orthorhombic Ag3Sn, neutral Sn antisite on the Ag site (site 1 of 2), 32-atom simulation cell, Ag-rich chemical potentials by DFT-PBEsol (remark: doubtful: it includes the strain energy of another functional's geometry) => ΔEf 0.37 eV
Ti8N5 (space group P-4m2), neutral N vacancy (site 3 of 4), 26-atom simulation cell, Ti-rich chemical potentials by PET-MAD-S 1.6 (machine-learned potential) => ΔEf 0.37 eV